Calculated properties

compound & symmetry & case & functional & result \\
\hline
Hf4TiPt3 & Cmmm, #65 & keeping the Ta4TiPt3 lattice & DFT-LDA & density of states within about 0.2 eV of the Fermi level 0.904 states/eV per atom \\
TiNbSn2As2 & P4mm, #99 & - & DFT-LDA & density of states within about 0.2 eV of the Fermi level 0.336 states/eV per atom \\
TiW2AlC2 & P6_3/mmc, #194 & +3% (0001) biaxial strain & GGA-PBEsol & calculated band gap 0.00 eV \\
Ba2HfOS3 & Immm & +0.5% biaxial strain in the (001) plane & r²SCAN & energy relative to the unstrained cell 0.641 meV/atom; mean in-plane stress, positive in tension 0.976 GPa \\
SiBr3 & R-3 & - & r2SCANh & calculated smallest direct gap 5.404 eV \\
In3Al2BP6 & P3m1, #156 & - & r²SCAN & volume 21.6 Å³/atom \\
SnAsO4 & I-4m2, #119 & - & r²SCAN & density of states within about 0.2 eV of the Fermi level 0.132 states/eV per atom \\
In2NSb & R3m, #160 & - & PET-OMat-S (machine-learned potential) & volume 24.6 Å³/atom \\